DFT results

| Compound | Space group | Case | Theory | Remark | Result |
|---|---|---|---|---|---|
| 4H-SiC | P63mc | interstitial H, net spin 0 μB at charge +1 and 1 μB at charge 0 | r²SCAN | one charge is never the lowest (negative U) | mass-weighted displacement ΔQ between the charge states (+1/0) 1.72 amu^½ Å; largest displacement of an atom between the charge states (+1/0) 1.22 Å |
| monoclinic HfO2 | P21/c | Sn on Hf's site next to a vacancy of O, on the O site with 3 Hf neighbours at a mean 2.08 Å, net spin 0 μB at charge 0 and 1 μB at charge -1 | DD-r²SCAN | - | mass-weighted displacement ΔQ between the charge states (0/-1) 3.59 amu^½ Å; largest displacement of an atom between the charge states (0/-1) 0.37 Å |